Formula  Space group  Method  Result
ScZrAu2  P4/mmm  r2SCAN  ε2 at 0.5 eV excluding the intraband (Drude) term 73; ε2 at 0.75 eV excluding the intraband (Drude) term 53; ε2 at 1 eV excluding the intraband (Drude) term 32; ε2 at 1.25 eV excluding the intraband (Drude) term 18; ε2 at 1.5 eV excluding the intraband (Drude) term 13; ε2 at 2 eV excluding the intraband (Drude) term 8.9
C14H12N2O3  P-1  r2SCAN+rVV10 shifted to the HSE06 gap  direct-transition absorption onset at α = 1 × 10⁴ cm⁻¹ 3.71 eV; theoretical absorption threshold measured from the band-gap energy 0.01 eV; direct-transition absorption onset at α = 10 × 10⁴ cm⁻¹ 3.85 eV; direct contribution to the absorption coefficient at 589 nm 0.00 per μm; limiting efficiency of a 0.5-micrometre-thick solar cell based on the direct absorption spectrum 0.5 %
NpO3Ra  Imma, orthorhombic  r2SCAN  volume 17.6 Å^3/atom
C5La4Ni3  C2/m, monoclinic  r2SCAN  ratio of absorption cross-section to particle volume for a small sphere suspended in water at wavelengths of 400 to 700 nm 22 μm²/μm³; ratio of absorption cross-section to particle volume for a small sphere suspended in water at wavelengths of 700 to 1350 nm 6.8 μm²/μm³
Nb4Pd2Ta5  C2/m, monoclinic  r2SCAN  electronic density of states N(EF) with SO coupling 0.75 per eV per atom
AgCl6MoRb  P312, trigonal  r2SCAN+U+rVV10  mh* (ab plane) 4.2 mₑ; mh* along c 7.0 mₑ
Co3Fe5  P4/mmm, tetragonal  r2SCAN  Fermi-level DOS projected onto Fe 3d orbitals (per eV per Fe atom) 0.23; Fermi-level DOS projected onto Co 3d orbitals (per eV per Co atom) 0.16
GaPt2Sc4  R-3m, rhombohedral  r2SCAN  electronic density of states N(EF) with SO coupling 0.64 per eV per atom
B2Co5Mn2Si  P4/mbm, tetragonal  r2SCAN  closest Co–B contact distance 2.01 angstrom; closest Co–Si contact distance 2.34 angstrom; closest Mn–B contact distance 2.38 angstrom
CaIr2Si2  P4/nmm, tetragonal  r2SCAN  volume 16.7 Å^3/atom
HfMnS4Zn  Imma, orthorhombic  r2SCAN  magnitude of the spin contribution to the manganese magnetic moment in the presence of SOC 4.28 μB
AlMn3Ti2  P4/mmm, tetragonal  r2SCAN  bare Drude plasma energy 3.77 eV; smallest principal Drude plasma energy ħω_p 0.79 eV; first (lowest) plasmon energy 17.03 eV; solar absorptivity of the opaque material 46 %; daylight transmittance of a 10 nm film 28 %; width of the energy range where the principal components of Re ε differ in sign 0.19 eV